First-principles data

With r2SCAN+rVV10, we obtain for Sr<sub>4</sub>SeS<sub>3</sub> in C2/m a ⟨q<sub>Bader</sub>⟩(Sr) of 1.52 e, a ⟨q<sub>Bader</sub>⟩(Se) of -1.49 e and a ⟨q<sub>Bader</sub>⟩(S) of -1.53 e.
With r²SCAN, we obtain for Ti3Mn8In in Cm a ⟨q<sub>Bader</sub>⟩(Ti) of 1.15 e, a ⟨q<sub>Bader</sub>⟩(Mn) of -0.40 e and a ⟨q<sub>Bader</sub>⟩(In) of -0.23 e.
Calculations on LiY(CN<sub>2</sub>)<sub>2</sub> in Pbcn with r²SCAN yield a ⟨q<sub>Bader</sub>⟩(Li) of 0.92 e, a ⟨q<sub>Bader</sub>⟩(Y) of 2.23 e, a ⟨q<sub>Bader</sub>⟩(C) of 1.78 e and a ⟨q<sub>Bader</sub>⟩(N) of -1.68 e.
With r²SCAN, we obtain for ZnBeS<sub>2</sub> in R3m a ⟨q<sub>Bader</sub>⟩(Zn) of 0.95 e, a ⟨q<sub>Bader</sub>⟩(Be) of 1.68 e and a ⟨q<sub>Bader</sub>⟩(S) of -1.31 e.
With r²SCAN, we obtain for RhIr<sub>4</sub> in R-3m a ⟨q<sub>Bader</sub>⟩(Rh) of 0.08 e and a ⟨q<sub>Bader</sub>⟩(Ir) of -0.02 e.
Calculations on MgAs<sub>2</sub>O<sub>4</sub> in P4<sub>2</sub>/mbc with r²SCAN yield a ⟨q<sub>Bader</sub>⟩(Mg) of 1.76 e, a ⟨q<sub>Bader</sub>⟩(As) of 1.79 e and a ⟨q<sub>Bader</sub>⟩(O) of -1.34 e.
With r²SCAN, we obtain for Cs<sub>2</sub>Na<sub>2</sub>ThO<sub>4</sub> in C2/m a ⟨q<sub>Bader</sub>⟩(Cs) of 0.78 e, a ⟨q<sub>Bader</sub>⟩(Na) of 0.84 e, a ⟨q<sub>Bader</sub>⟩(Th) of 2.62 e and a ⟨q<sub>Bader</sub>⟩(O) of -1.46 e.
Calculations on MnPd<sub>15</sub>Sb<sub>4</sub> in P4/mmm with r²SCAN yield a ⟨q<sub>Bader</sub>⟩(Mn) of 0.94 e, a ⟨q<sub>Bader</sub>⟩(Pd) of -0.24 e and a ⟨q<sub>Bader</sub>⟩(Sb) of 0.65 e.
With r²SCAN, we obtain for Ta<sub>3</sub>Nb<sub>2</sub>B<sub>6</sub> in Cmmm a ⟨q<sub>Bader</sub>⟩(Ta) of 1.29 e, a ⟨q<sub>Bader</sub>⟩(Nb) of 1.08 e and a ⟨q<sub>Bader</sub>⟩(B) of -1.00 e.
Calculations on Zr<sub>7</sub>O<sub>11</sub>N<sub>2</sub> in P1 with r²SCAN yield a ⟨q<sub>Bader</sub>⟩(Zr) of 2.63 e, a ⟨q<sub>Bader</sub>⟩(O) of -1.36 e and a ⟨q<sub>Bader</sub>⟩(N) of -1.73 e.
With r²SCAN, we obtain for HfZr<sub>2</sub>As<sub>2</sub> in P4/mbm a ⟨q<sub>Bader</sub>⟩(Hf) of 0.83 e, a ⟨q<sub>Bader</sub>⟩(Zr) of 1.28 e and a ⟨q<sub>Bader</sub>⟩(As) of -1.69 e.
Calculations on C<sub>38</sub>H<sub>32</sub>F<sub>2</sub>N<sub>2</sub>Si<sub>2</sub> in P-1 with r2SCAN+rVV10 yield a ⟨q<sub>Bader</sub>⟩(N) of -0.55 e, a ⟨q<sub>Bader</sub>⟩(H) of 0.05 e, a ⟨q<sub>Bader</sub>⟩(Si) of 3.03 e, a ⟨q<sub>Bader</sub>⟩(C) of -0.13 e and a ⟨q<sub>Bader</sub>⟩(F) of -0.88 e.